Calculated properties

| formula | case | theory | remark | result |
|---|---|---|---|---|
| Si(OH)3–OSi(OH)3 + H3O⁺(aq) (Si–O acid hydrolysis, SiO2 cluster model) | associative pathway, 6 additional explicit waters, etchant concentration 1 mol/L | LC-ωPBE-D3(BJ)/SMD//B3LYP-D4 | this method missed its lab check; probably too high, as the hydronium must stay beside the bond | reactant-complex free energy at 25 °C, referenced to the free reactants 11.6 kJ mol⁻¹; ΔG(INT) vs. separated reactants (adduct, 25 °C) 58.8 kJ mol⁻¹; ΔG‡ of TS2 (Si–O scission with 2 H transfers, 25 °C) measured from the separated reactants 77.9 kJ mol⁻¹; relative Gibbs energy of the post-reaction complex (25 °C, separated reactants as zero) 32.7 kJ mol⁻¹ |
| SiF3-CH2NH2 cluster (modelling a low-k film, as deposited or after a plasma) undergoing Si-C bond cleavage by OH⁻ in water | associative pathway, 3 additional explicit waters, etchant concentration 1 mol/L | LC-ωPBE-D3(BJ)/SMD//B3LYP-D4 | this method missed its lab check | reactant-complex free energy at 25 °C, referenced to the free reactants 33.5 kJ mol⁻¹; ΔG_TS1 referenced to the separate reactants (Si–O bond making and H transfer, T = 25 °C) 47.5 kJ mol⁻¹; Gibbs free energy of the first intermediate (adduct) relative to the separated reactants at 25 °C -62.5 kJ mol⁻¹; relative Gibbs energy of TS2 (Si-O formation and H transfer, 25 °C, separated reactants = 0) -17.8 kJ mol⁻¹; G(INT2, adduct) − G(separated reactants) at 25 °C -53.3 kJ mol⁻¹; relative free energy of the third TS with respect to the separated reactants, Si-C scission and H transfer at 25 °C 55.5 kJ mol⁻¹ |